First-principles data

DFT (r2SCAN) gives YNi4Ru (Cmmm) a mass per unit volume of 8.31 g/cm³, a formation energy with respect to competing phases of 54 meV/atom, an E_coh per atom of 5.05 eV per atom and a Fermi-level density of states of 0.75 per eV per atom.

DFT (r2SCAN) gives a (100)-oriented surface of OsRe16MoAs42 (Cm, monoclinic) (remark: on the second side of (100), with the saddle 0.45 eV below the gas) an Ea(H2(g) dissociative adsorption, r2SCAN) of 0 eV.

DFT (r2SCAN) predicts that Th25LaBa5P32 (P2/m, monoclinic) has a shear modulus of 43 GPa and a Young's modulus E of 110 GPa.

r2SCAN+rVV10 predicts that SnMg2P2 (P-3m1, trigonal) has an E_f of -0.4 eV per atom.

DFT (r2SCAN) predicts that AlNiCoZr (F-43m, cubic) has a maximum local magnetic moment of 1.47 Bohr magnetons, a spontaneous magnetization of 0.41 T, a magnitude of the spin polarisation P at the Fermi energy of 91 % and a min(E_non-FM) − EFM of 31 meV per magnetic atom.

RPBE predicts that a (010)-oriented surface of Sn4Pt3CuTe4 (P1, triclinic) (slab: large) has an E_ads(O) from RPBE of 0.68 eV, a DFT-RPBE CO adsorption energy of -0.52 eV and a RPBE-calculated ΔE_ads(O) − ΔE_ads(CO) of 1.20 eV.

r2SCAN+rVV10 predicts that Sn2Ca3As2Se2 (R-3m, rhombohedral) has an area-averaged γ of the equilibrium crystal shape (ECS) of 0.45 J m-2, a dominant facet family's share of the equilibrium crystal shape (ECS) area of 63 %, a Wulff shape flatness of 3.05, a crystal elongation from the Wulff construction of 1, a Wulff crystal sphericity of 0.73 and a formation energy at a particle size of 5 nm of -1.248 eV per atom.

DFT (r2SCAN) predicts that Ti12HfGe11O48 (Cmmm, orthorhombic) has an E_f of -2.6 eV per atom.

DFT (r2SCAN) predicts that Pb2Sr6O (Fm-3m, cubic) has an E_f of -1.1 eV per atom.

DFT (r2SCAN) gives SrCdSn (P-62m) an E_f of -0.6 eV per atom.

hybrid DFT (HSE06) predicts that GaInAg2O4 (P-3m1, trigonal) has a cell volume per atom of 13 Å^3/atom.

DFT (r2SCAN) gives PtBa35O36 (Amm2, orthorhombic) a shear modulus of 28 GPa and a Young's modulus E of 74 GPa.

In the lab, BiSe (P-3m1) shows a density of 7.98 g/cm³. r2SCAN+D4 gives BiSe (R3m, rhombohedral) a mass per unit volume of 8.02 g/cm³, a formation energy with respect to competing phases of 57 meV/atom and a Fermi-level density of states of 0.28 per eV per atom.

r2SCAN+D4 predicts that HgLaSb (Cmcm, orthorhombic) has an incompressibility of 45 GPa.

hybrid DFT (HSE06) gives MgSc2Te4 (R-3m) a computed electronic band gap of 1.6 eV.

G₀W₀@r2SCAN, before the exciton gives VHoO4 (I41/amd, tetragonal) (remark: 4f levels left out) a computed Eg (G0W0, no excitonic correction) of 5.20 eV.

DFT (r2SCAN) predicts that the (112) surface of BaMgSb (P4/nmm) has a work function of 2.6 eV.

DFT (r2SCAN) gives a (10-2)-oriented surface of FeCu11Sr3RbO16 (Cm, monoclinic) (remark: may be polar) a surface energy per unit area of 0.6 J m-2.

r2SCANh gives TiMg4N4 (P-1, triclinic) a computed electronic band gap of 2.9 eV.

hybrid DFT (HSE06) predicts that Bi7Na8SbO24 (R3, rhombohedral) has an E_f of -1.2 eV per atom.

DFT (r2SCAN) gives Sc2Pt8Si3Bi2 (Cmce, orthorhombic) a mass per unit volume of 13.18 g/cm³, a formation energy with respect to competing phases of 176 meV/atom, an E_coh per atom of 5.54 eV per atom and a Fermi-level density of states of 0.28 per eV per atom.

DFT (r2SCAN) predicts that Al6Au2Co5 (R-3m, rhombohedral) has a cell volume per atom of 13 Å^3/atom.

DFT (r2SCAN) gives Ta4GaInTe4 (C2/m, monoclinic) a mass per unit volume of 8.89 g/cm³, a formation energy with respect to competing phases of 25 meV/atom, an E_coh per atom of 4.99 eV per atom and a Fermi-level density of states of 0.23 per eV per atom.

r2SCAN+U gives the O self-interstitial in Fe2Ba3O6 (I4/mmm, tetragonal) a binding energy for single-O insertion of 0.64 eV, a ΔV_rel(O_i) of 1.7 Å3, a ΔM_tot of the cell on adding one O atom of 0.00 Bohr magnetons and a magnitude of the volume change on inserting one O atom of 1.7 Å3.